{"compound": "tetragonal ZnPd4Ba2As3", "space_group": "P-4m2, no. 115", "method": "hybrid DFT (HSE06)", "mean density of states in a window of roughly ±0.4 eV centred on E_F [states/eV per atom]": 0.383}